Simulation summary

When the (110) surface of C10H12FeN6O2PdS4 (P-1) (ending in H over C, H, HN, C, half a plane of H, C, H, C, HN and C, from the bulk band edges) is calculated with HSE06 hybrid DFT, the electron affinity is 3.34 eV.

We ran r²SCAN with HSE06 band edges on a N-for-O substitution in Ba(ClO₃)₂·H₂O (C2/c) (8f site at (0.12, 0.36, 0.12)) and found that its transition level above valence band (+1/0) is 1.26 eV, its transition level below conduction band (+1/0) is 5.84 eV, its transition level above valence band (0/-1) is 2.90 eV and its transition level below conduction band (0/-1) is 4.20 eV.

When the Ca₂As(101) surface (I4/mmm) (terminated by half a layer of Ca, with Ca and As beneath) is calculated with r²SCAN+rVV10, the outer atoms move out from slab middle (Ca) is 0.44 Å.

We ran r2SCAN meta-GGA on the (10-11) surface of Mg2Cu3Si (P63/mmc) (ending in MgCu over Si) and found that its work function is 4.41 eV.